First-principles data

- Hf3Ta4NbC8 (space group Cm, No. 8), neutral Nb on the Hf site (site 2 of 3), 48-atom simulation cell: r2SCAN DOS within ~0.4 eV of EF 0.271 states/eV per atom